{"formula": "SnSi2", "sg": "Pm", "case": "neutral Si monovacancy (site 3 of 8), Sn-rich limit, 24-atom supercell", "xc": "GGA-PBEsol", "formation enthalpy [eV]": 1.7}
{"formula": "NpSbSe", "sg": "P4/nmm", "case": "neutral Sb self-interstitial, 24-site supercell, all Δμ = 0 relative to the elemental phases", "xc": "GGA-PBEsol", "formation enthalpy [eV]": 3.3}
{"formula": "LiK2Sb", "sg": "Cmcm", "case": "neutral Li-on-Sb antisite defect, 32-site supercell, all Δμ = 0 relative to the elemental phases", "xc": "HSE", "remark": "doubtful: it includes the strain energy of another functional's geometry", "formation enthalpy [eV]": 3.8}
{"formula": "NbTiCN", "sg": "P-6m2", "case": "neutral Nb monovacancy (next to 4 C and 1 N), 36-site supercell, all Δμ = 0 relative to the elemental phases", "xc": "vdW-DF3-opt1", "remark": "doubtful: it includes the strain energy of another functional's geometry", "formation enthalpy [eV]": 4.5}
{"formula": "AlTlF4", "sg": "C2/c", "case": "neutral F monovacancy (1-fold site), 24-site supercell, all Δμ = 0 relative to the elemental phases", "xc": "r2SCAN+rVV10", "formation enthalpy [eV]": 6.2}
{"formula": "RhZrMg2", "sg": "P4mm", "case": "neutral Mg monovacancy (12-fold site), 32-site supercell, all Δμ = 0 relative to the elemental phases", "xc": "MS0", "remark": "doubtful: it includes the strain energy of another functional's geometry", "formation enthalpy [eV]": 1.4}
{"formula": "Al2Mg6Sr", "sg": "P4/mmm", "case": "neutral B interstitial, 72-site supercell, all Δμ = 0 relative to the elemental phases", "xc": "r²SCAN", "formation enthalpy [eV]": 1.0}
{"formula": "Cd6SSe2Te3", "sg": "C222", "case": "neutral Cd monovacancy (next to 2 Se and 2 Te), 24-site supercell, all Δμ = 0 relative to the elemental phases", "xc": "GGA-PBEsol", "formation enthalpy [eV]": 2.6}
{"formula": "Zn2Pt9Nb", "sg": "P4/mmm", "case": "neutral Pt monovacancy (site 4 of 4), 24-site supercell, all Δμ = 0 relative to the elemental phases", "xc": "r2SCAN+SOC", "remark": "doubtful: it includes the strain energy of another functional's geometry", "formation enthalpy [eV]": 1.6}
{"formula": "CuSc4C2Sb", "sg": "P-6m2", "case": "neutral Sb-on-Cu antisite defect, 32-site supercell, all Δμ = 0 relative to the elemental phases", "xc": "r²SCAN", "formation enthalpy [eV]": -2.3}
{"formula": "ordered NiTe0.5Se1.5", "case": "neutral Te monovacancy in a sheet, 36-site supercell, all Δμ = 0 relative to the elemental phases", "xc": "HSE", "remark": "doubtful: it includes the strain energy of another functional's geometry", "formation enthalpy [eV]": 0.3}
{"formula": "Mo5RuIrAl", "sg": "Pmm2", "case": "neutral Mo-on-Ru antisite, 32-atom cell, from the pure elements", "xc": "SCAN+rVV10", "remark": "doubtful: it includes the strain energy of another functional's geometry", "formation enthalpy [eV]": 0.0}
{"formula": "ordered W0.5Mo0.5Ru3", "sg": "P-3m1", "case": "neutral Mo-on-Ru antisite defect (next to 3 Mo, 8 Ru and 1 W), 48-site supercell, all Δμ = 0 relative to the elemental phases", "xc": "SG4", "remark": "doubtful: it includes the strain energy of another functional's geometry", "formation enthalpy [eV]": 0.5}
{"formula": "Mg6CdZnO8", "sg": "C2/m", "case": "neutral O vacancy (site 2 of 4), 32-atom cell, from the pure elements", "xc": "SevenNet-l3i5 (machine-learned potential)", "formation enthalpy [eV]": 4.5}
{"formula": "NiNaO6I", "sg": "P312", "case": "neutral I self-interstitial, 27-site supercell, all Δμ = 0 relative to the elemental phases", "xc": "r²SCAN", "formation enthalpy [eV]": 3.1}
{"formula": "IrV2C", "sg": "P63/mmc", "case": "neutral vanadium-on-Ir antisite defect, 32-site supercell, all Δμ = 0 relative to the elemental phases", "xc": "HSE", "remark": "doubtful: it includes the strain energy of another functional's geometry", "formation enthalpy [eV]": 0.5}
{"formula": "Pd3Pt3Rh", "sg": "R-3", "case": "neutral Pd-on-Pt antisite defect, 28-site supercell, all Δμ = 0 relative to the elemental phases", "xc": "r2SCAN+SOC", "remark": "doubtful: it includes the strain energy of another functional's geometry", "formation enthalpy [eV]": 0.1}
{"formula": "NaZr2TiF11", "sg": "C2/m", "case": "neutral O interstitial, 30-atom cell, from the pure elements", "xc": "SevenNet-0 (machine-learned potential)", "formation enthalpy [eV]": -4.4}
{"formula": "HfSeH2", "sg": "R3m", "case": "neutral Hf monovacancy, 32-site supercell, all Δμ = 0 relative to the elemental phases", "xc": "DFT-LDA", "remark": "doubtful: it includes the strain energy of another functional's geometry", "formation enthalpy [eV]": 6.5}
{"formula": "PdCl2", "case": "neutral Pd monovacancy in a sheet, Pd-rich limit, 36-atom supercell", "xc": "HSE", "formation enthalpy [eV]": 3.3}
{"formula": "La6Ge2AsTe3", "sg": "P-1", "case": "neutral Ge interstitial, 36-atom cell, from the pure elements", "xc": "r2SCAN+D3(BJ)-ATM", "remark": "doubtful: it includes the strain energy of another functional's geometry", "formation enthalpy [eV]": 1.6}
{"formula": "Fr4TiSe4", "sg": "I-42m", "case": "neutral Fr vacancy, 36-atom cell, from the pure elements", "xc": "vdW-DF2", "remark": "doubtful: it includes the strain energy of another functional's geometry", "formation enthalpy [eV]": 2.7}
{"formula": "RhAg2In", "sg": "P4/mmm", "case": "neutral Rh vacancy, 32-atom cell, from the pure elements", "xc": "r²SCAN", "formation enthalpy [eV]": 0.9}
{"formula": "MgLaPdSi2", "sg": "I-4m2", "case": "neutral Mg-on-Pd antisite, 25-atom cell, from the pure elements", "xc": "GGA-PBEsol", "formation enthalpy [eV]": 1.8}
{"formula": "RuScK2O6", "sg": "Fm-3m", "case": "neutral Sc-on-K antisite defect, 40-site supercell, all Δμ = 0 relative to the elemental phases", "xc": "mBEEF", "remark": "doubtful: it includes the strain energy of another functional's geometry", "formation enthalpy [eV]": -4.7}
{"formula": "Al6GaYN8", "sg": "P-42m", "case": "neutral Cu interstitial, 32-site supercell, all Δμ = 0 relative to the elemental phases", "xc": "r²SCAN", "formation enthalpy [eV]": 6.0}
{"formula": "ordered Sc0.375In0.25Al0.375N", "sg": "P2/m", "case": "neutral N monovacancy (site 1 of 3), 32-site supercell, all Δμ = 0 relative to the elemental phases", "xc": "r²SCAN", "formation enthalpy [eV]": 4.8}
{"formula": "Pd2Pt2Ca2P3", "sg": "I-4m2", "case": "neutral Ca-on-Pt antisite defect, 36-site supercell, all Δμ = 0 relative to the elemental phases", "xc": "GGA-PBEsol", "remark": "doubtful: it relaxed to a cell whose proportions differ from the given one's by over 8%", "formation enthalpy [eV]": 1.1}
{"formula": "Al9Y2Sr", "sg": "R-3m", "case": "neutral Y self-interstitial, 48-site supercell, all Δμ = 0 relative to the elemental phases", "xc": "r²SCAN", "formation enthalpy [eV]": 3.0}
{"formula": "CuAgS", "sg": "Cmcm", "case": "neutral Ag monovacancy, 24-site supercell, all Δμ = 0 relative to the elemental phases", "xc": "HSE", "remark": "doubtful: it includes the strain energy of another functional's geometry", "formation enthalpy [eV]": 0.4}
{"formula": "Mg4Pd3", "sg": "R-3", "case": "neutral Mg vacancy (next to 2 Mg and 6 Pd), 28-atom cell, Pd-rich", "xc": "PET-OMAD-S (machine-learned potential)", "formation enthalpy [eV]": -1.0}
{"formula": "TaIrSi", "sg": "Pnma", "case": "neutral Ta-on-Ir antisite, 24-atom cell, from the pure elements", "xc": "BLYP", "remark": "doubtful: it includes the strain energy of another functional's geometry", "formation enthalpy [eV]": 2.4}